First-principles data

| compound | space group | system | functional | calculated energy gap [eV] |
|---|---|---|---|---|
| Y2Pt4InGa | P-3m1 | - | HSE06 | 0.00 |
| tetragonal IrNiCuAl₂Ga | I4mm | - | r2SCAN | 0.00 |
| Ti5Cr | Cmmm | - | r2SCAN | 0.00 |
| tetragonal TiAlN(100) slab | I4̄m2 | 6.2 Å thick layer | HSE06 | 0.00 |